Simulation summary

ordered RbI1.75Cl0.25 in #38 by GGA-PBEsol (remark: doubtful: the cell and its end members may not have kept one structure) => energy of mixing from RbCl2 and RbI2 in the I4/mmm structure 16.98 meV/atom